GGA-PBEsol gives hexagonal lanthanum copper zirconium sulfide La3CuZrS7 (P6_3) (+2.4% biaxial strain in the (10-10) plane, other dimensions held) a hole effective mass (harmonic mean over directions) of 1.322 m0, a strain energy E_s of 9.588 meV per atom and a mean in-plane stress (negative in compression) of 2.641 GPa.
mBEEF predicts that Bi2Te3 (P-3m1) (+2% biaxial strain in the (0001) plane) has a hole effective mass (harmonic mean over directions) of 0.395 m0. In the lab, unstrained Bi2Te3 (R-3m) shows a hole mass of 0.21 m_e (300 K).
PBEsol+D3(BJ) gives BaSr2AlO4F (I4/mcm) a hole effective mass (harmonic mean over directions) of 1.858 m0.
GGA-PBEsol gives rhombohedral ordered Mg0.375Hg0.625S (R3m) (remark: doubtful: the gap is so narrow that the bands may be inverted) a hole effective mass (harmonic mean over directions) of 0.234 m0.
PBEsol+D3(BJ) predicts that tetragonal intermetallic CsSrBi (P4/nmm) has a hole effective mass (harmonic mean over directions) of 0.754 m0.
GGA-PBEsol gives rhombohedral Mg3Zn2STe4 (R3m) a hole effective mass (harmonic mean over directions) of 0.318 m0.
r²SCAN gives monoclinic MgCu2SiS2Se2 (C2) a hole effective mass (harmonic mean over directions) of 0.607 m0, a polycrystalline shear modulus in the Voigt-Reuss-Hill approximation of 29.27 GPa, a Young's modulus (Voigt–Reuss–Hill average) of 77.53 GPa, a polycrystalline Poisson's ratio ν (Hill average) of 0.325 and a polycrystalline P-wave velocity of 5.219 km/s.
SCAN gives hexagonal Bi2Si3Se9 (P6_3/m) a hole effective mass (harmonic mean over directions) of 0.802 m0.
r²SCAN gives CuAg2NbS3Te (Cc) a hole effective mass (harmonic mean over directions) of 0.702 m0 and a relative energy vs. the Cm ordering with 67% heteroatomic pairs of 12.39 meV per atom.
r²SCAN predicts that CaV2Se4 (C2/m) has a hole effective mass (harmonic mean over directions) of 1.850 m0 and a largest on-site spin moment of 2.022 Bohr magnetons.
GLLB-SC gives CO2 (P42/mnm) (at 2 GPa) (remark: doubtful) a hole effective mass (harmonic mean over directions) of 2.895 m0.
BEEF-vdW gives tetragonal silver aluminum titanium telluride AgAlTiTe4 (I-4) (remark: doubtful) a hole effective mass (harmonic mean over directions) of 0.692 m0.
r²SCAN gives rhombohedral cadmium mercury zinc sulfide CdHg2Zn2S5 (R3m) a hole effective mass (harmonic mean over directions) of 0.336 m0.
LDA (VWN) predicts that cubic CaSiO3 perovskite (Pm-3m) (-1.5% uniaxial strain along [001]) has a hole effective mass (harmonic mean over directions) of 0.869 m0.
GLLB-SC predicts that wurtzite zinc selenide (-1.5% uniaxial strain along [11-20]) has a hole effective mass (harmonic mean over directions) of 0.344 m0. Experiment gives unstrained ZnSe (zincblende, F-43m) a hole mass of 0.6 m_e.
rev-vdW-DF2 gives monoclinic SeOI2 (P2_1/m) (on the lattice of SOI2) a hole effective mass (harmonic mean over directions) of 1.492 m0, a polycrystalline shear modulus in the Voigt-Reuss-Hill approximation of 10.54 GPa, a Young's modulus (Voigt–Reuss–Hill average) of 26.01 GPa and a polycrystalline Poisson's ratio ν (Hill average) of 0.234.
TASK gives half-Heusler TiPtGe (F-43m) (-1.2% biaxial strain in the (110) plane) a hole effective mass (harmonic mean over directions) of 0.610 m0.
GGA-PBEsol predicts that orthorhombic SnSi2O6 (C222) (-1.2% biaxial strain in the (001) plane) has a hole effective mass (harmonic mean over directions) of 1.871 m0, a strain energy E_s of 1.459 meV per atom and a mean in-plane stress (negative in compression) of -1.063 GPa.
GGA-PBEsol predicts that monoclinic magnesium tin selenide MgSn2Se3 (C2/m) (C2/m order) (remark: doubtful: the gap is so narrow that the bands may be inverted) has a hole effective mass (harmonic mean over directions) of 0.209 m0.
LAK gives tetragonal Pb5S2SeTe2 (I4mm) a hole effective mass (harmonic mean over directions) of 0.403 m0.
GGA-PBEsol predicts that orthorhombic tungsten vanadium rhenium sulfide W2VReS8 (Imm2) has a hole effective mass (harmonic mean over directions) of 0.795 m0.
r2SCAN+D3(BJ) gives rhombohedral WMoS2Te2 (R3m) (remark: doubtful: the gap is so narrow that the bands may be inverted) a hole effective mass (harmonic mean over directions) of 0.686 m0.
BEEF-vdW gives triclinic decane (P-1) (at 1.5 GPa) (remark: doubtful) a hole effective mass (harmonic mean over directions) of 1.400 m0.
r²SCAN gives IrAsF6 (R-3) a hole effective mass (harmonic mean over directions) of 2.744 m0, a polycrystalline shear modulus in the Voigt-Reuss-Hill approximation of 22.67 GPa, a Young's modulus (Voigt–Reuss–Hill average) of 56.95 GPa, a C11 of 60.41 GPa and a C12 of 12.59 GPa.